First-principles data

1. GeSiAs2Cl2 in C2, no. 5: PBE+D3 (remark: without LO-TO splitting) top optical phonon 491 cm⁻¹
2. CaCd2Sb2 in P-3m1, no. 164: GGA-PBE (remark: without LO-TO splitting) top optical phonon 156 cm⁻¹